Calculations on a neutral W-site vacancy in WCo$_3$Ni$_4$ (I4/mmm, no. 139) (periodic cell with 32 atoms) with DFT (r2SCAN) yield a mean outward shift of the defect site's first shell of neighbours of -0.043 Å and a largest shift of a host atom of 0.125 Å.